{"compound": "InGa2As3 (100) surface", "space_group": "Imm2, orthorhombic", "system": "d_slab = 10.2 Å", "method": "GGA-PBEsol", "surface energy [J/m²]": 0.62}
{"compound": "BaGa2Au3", "space_group": "P-3m1, trigonal", "method": "DFT-LDA", "density of states within about 0.4 eV of the Fermi level [states/eV per atom]": 0.407}
{"compound": "La3SiI5", "space_group": "P-1, triclinic", "method": "r²SCAN", "volume [Å³ per atom]": 42.6}
{"compound": "Mg8TeS3Se4", "space_group": "R-3m", "method": "HSE", "calculated band gap [eV]": 2.21}
{"compound": "TiRu2Al", "space_group": "P4/mmm, tetragonal", "method": "GGA-PBEsol", "density of states within about 0.2 eV of the Fermi level [states/eV per atom]": 0.627, "mean Fermi velocity [10⁵ m/s]": 3.874}
{"compound": "LaGe2TaO8", "space_group": "I-4m2, tetragonal", "method": "MACE-MPA-0+D3(BJ) (machine-learned potential)", "bulk modulus [GPa]": 181}
{"compound": "Hf2TiC3", "space_group": "P-3m1", "system": "neutral O interstitial, 24-atom cell, from the pure elements", "method": "r2SCAN+rVV10", "remark": "doubtful: it includes the strain energy of another functional's geometry", "formation energy [eV]": 0.87}
{"compound": "Nb3S3TeSe2", "system": "2D form", "method": "r²SCAN", "remark": "doubtful: the average over energy may be far from the value at the Fermi level itself, and can even change the other way", "density of states within about 0.4 eV of the Fermi level [states/eV per atom]": 0.697}
{"compound": "IrNiSi2", "space_group": "Pmc21", "method": "GGA-PBE", "lattice constant a [Å]": 3.309, "lattice constant b [Å]": 5.972, "lattice constant c [Å]": 5.425, "density [g/cm³]": 9.512, "mean distance to the nearest neighbour [Å]": 2.346, "shortest distance between two atoms [Å]": 2.321}
{"compound": "WCrGe2Si2", "space_group": "Amm2, orthorhombic", "method": "GGA-PBEsol", "remark": "doubtful", "density of states within about 0.2 eV of the Fermi level [states/eV per atom]": 0.180}
{"compound": "Ru2B3", "space_group": "P6_3/mmc, hexagonal", "system": "C atom occupying a B lattice site (C(B)) (3-fold site), C doping level: 16.7%", "method": "SCAN", "density of states within about 0.4 eV of the Fermi level [states/eV per atom]": 0.443}
{"compound": "ZrWSi (010) surface", "space_group": "Ima2, orthorhombic", "system": "d_slab = 12.5 Å", "method": "WC", "work function [eV]": 3.47}